r2SCAN gives tetragonal Ir3RhAl4(1 0 0) surface [I4/mmm, tetragonal] (thickness t = 6.3 Å) an electronic density of states near the Fermi level (within about 0.2 eV) of 0.488 states/eV per atom. SOGGA predicts that a two-dimensional crystal of monoclinic TaSn2PtSe8 [Pm, monoclinic] (1-layer slab) has an electronic density of states near the Fermi level (within about 0.2 eV) of 0.253 states/eV per atom. HSE06 predicts that the (11-20) surface of Nb4GeC2Sb [P-6m2] (8.2 Å film) has an electronic density of states near the Fermi level (within about 0.2 eV) of 0.554 states/eV per atom. PBEsol+SOC predicts that tetragonal HfFeGe(1 0 0) surface [I4/mmm, tetragonal] (thickness t = 3.7 Å) has an electronic density of states near the Fermi level (within about 0.2 eV) of 1.032 states/eV per atom, a maximum atom-resolved spin moment of 1.548 μB and a maximum absolute local orbital moment of 0.053 μB. r2SCAN gives tetragonal Ag5Ga4(1 1 0) surface [I4/mmm, tetragonal] (thickness t = 7.0 Å) an electronic density of states near the Fermi level (within about 0.2 eV) of 0.307 states/eV per atom. PBEsol gives L10 PdCd(1 1 0) surface (thickness t = 8.5 Å) an electronic density of states near the Fermi level (within about 0.2 eV) of 0.450 states/eV per atom. r2SCAN gives tetragonal BaPdP(1 0 0) surface [I41md, tetragonal] (thickness t = 4.4 Å) (remark: doubtful) an electronic density of states near the Fermi level (within about 0.2 eV) of 0.479 states/eV per atom. LDA predicts that a (110)-oriented film of CaZnIn4 (approximately 13 Å thick, indexed in the ordered unit cell, with Li on the outermost Ca sites) has an electronic density of states near the Fermi level (within about 0.2 eV) of 0.378 states/eV per atom. PBEsol gives monoclinic Y2Rh2Zn(0 1 0) surface [C2/c, monoclinic] (thickness t = 10.6 Å) an electronic density of states near the Fermi level (within about 0.2 eV) of 0.601 states/eV per atom. r2SCAN+SOC gives monoclinic IrPtGe2(0 1 0) surface [P21/m, monoclinic] (thickness t = 5.5 Å) (remark: doubtful) an electronic density of states near the Fermi level (within about 0.2 eV) of 0.463 states/eV per atom. MVS predicts that a (100)-oriented film of LaZnGa3 (roughly 9 angstroms thick) (remark: doubtful) has an electronic density of states near the Fermi level (within about 0.2 eV) of 0.380 states/eV per atom. PBEsol gives orthorhombic Hf2NiC [Cmcm, orthorhombic] an electronic density of states near the Fermi level (within about 0.2 eV) of 0.430 states/eV per atom. PBEsol+SOC predicts that trigonal RhCo3Ni2 [P3m1, trigonal] has an electronic density of states near the Fermi level (within about 0.2 eV) of 1.270 states/eV per atom, a maximum atom-resolved spin moment of 1.700 μB and a maximum absolute local orbital moment of 0.080 μB. HSE06 predicts that alpha-titanium [P63/mmc, hexagonal] has an electronic density of states near the Fermi level (within about 0.2 eV) of 0.561 states/eV per atom and a mean magnitude of the group velocity on the Fermi surface of 4.445 10⁵ m/s. LDA predicts that the (100) surface of MgSc2Pt2 [P4/mbm] (3.7 Å film) has an electronic density of states near the Fermi level (within about 0.2 eV) of 0.873 states/eV per atom. PBEsol gives orthorhombic Pd2Ni(0 1 0) surface [Immm, orthorhombic] (thickness t = 9.2 Å) an electronic density of states near the Fermi level (within about 0.2 eV) of 1.667 states/eV per atom, a spin polarization P close to the Fermi level of -65.49 % and a maximum atom-resolved spin moment of 0.929 μB. r2SCAN predicts that tetragonal La2YNi [P4mm, tetragonal] has an electronic density of states near the Fermi level (within about 0.2 eV) of 1.225 states/eV per atom and a mean magnitude of the group velocity on the Fermi surface of 3.290 10⁵ m/s. vdW-DF3-opt2 predicts that tetragonal ZrW4Mo5(1 1 0) surface [P4/mmm, tetragonal] (thickness t = 8.9 Å) has an electronic density of states near the Fermi level (within about 0.2 eV) of 0.798 states/eV per atom. PBEsol predicts that tetragonal PrRuGe(1 0 0) surface [P4/nmm, tetragonal] (thickness t = 4.2 Å) has an electronic density of states near the Fermi level (within about 0.2 eV) of 2.751 states/eV per atom, a spin polarization P close to the Fermi level of 71.25 % and a maximum atom-resolved spin moment of 1.854 μB. HSEsol predicts that the (100) surface of WMoIrAg [Pmma] (8.9 Å film) has an electronic density of states near the Fermi level (within about 0.2 eV) of 0.612 states/eV per atom. LDA predicts that the (0001) surface of HfSi2 [P6222] (11.3 Å film) (remark: doubtful) has an electronic density of states near the Fermi level (within about 0.2 eV) of 0.404 states/eV per atom. LDA gives the (110) surface of Ti3RuZn2 [P4/mmm] (10.9 Å film) an electronic density of states near the Fermi level (within about 0.2 eV) of 0.890 states/eV per atom. HSE12s predicts that the (010) surface of CaNi2In2 [C2/m] (9.9 Å film) (remark: doubtful) has an electronic density of states near the Fermi level (within about 0.2 eV) of 0.459 states/eV per atom. r2SCAN predicts that rhombohedral MgTi2C [R3m, rhombohedral] has an electronic density of states near the Fermi level (within about 0.2 eV) of 0.637 states/eV per atom and a mean magnitude of the group velocity on the Fermi surface of 3.064 10⁵ m/s. vdW-DF predicts that perovskite NaOsO3(0 0 1) surface (thickness t = 10.6 Å) has an electronic density of states near the Fermi level (within about 0.2 eV) of 0.449 states/eV per atom. rev-vdW-DF2 predicts that the (11-20) surface of HfZrCTe [P-3m1] (3.5 Å film) has an electronic density of states near the Fermi level (within about 0.2 eV) of 0.824 states/eV per atom. PBEsol+D3(BJ) gives rocksalt gallium phosphide(0 0 1) surface [Fm-3m, cubic] (thickness t = 7.6 Å) an electronic density of states near the Fermi level (within about 0.2 eV) of 0.551 states/eV per atom. SOGGA predicts that a two-dimensional crystal of monoclinic ZrSnS2Te2 [Pm, monoclinic] (5-layer stack) has an electronic density of states near the Fermi level (within about 0.2 eV) of 0.261 states/eV per atom. r2SCAN gives tetragonal RuIr8(1 1 0) surface [I4/mmm, tetragonal] (thickness t = 22.9 Å) an electronic density of states near the Fermi level (within about 0.2 eV) of 0.885 states/eV per atom. BLYP predicts that the (001) surface of VSn [I4/mmm] (14.8 Å film) has an electronic density of states near the Fermi level (within about 0.2 eV) of 0.640 states/eV per atom. LDA gives a (0001) film of Zr3In (about 10 Å thick, with Al for the outermost In) an electronic density of states near the Fermi level (within about 0.2 eV) of 1.516 states/eV per atom. PBEsol predicts that tetragonal Y5Ru4Ni(1 1 0) surface [P4/mmm, tetragonal] (thickness t = 4.8 Å) (remark: doubtful) has an electronic density of states near the Fermi level (within about 0.2 eV) of 0.771 states/eV per atom.